PET-MAD-S 1.6 (machine-learned potential) run on (010)-oriented SrLaO4 surface (Cm), 10.1 Å slab finished: surface energy = 0.86 J/m2
DFT (r2SCAN) run on KNaTeBr6 (P312), (11-20) surface, 7.3 Å film finished: ionization energy = 6.77 eV
r2SCAN+SOC run on (010)-oriented HfPt3Pd4 surface (Immm), 9.9 Å slab finished: theoretical band gap = 0.00 eV
hybrid DFT (HSE06) run on (101)-oriented NbRu3Ge2 surface (P4/mmm), 8.6 Å slab (remark: doubtful: it includes the strain energy of another functional's geometry) finished: surface energy = 2.07 J/m2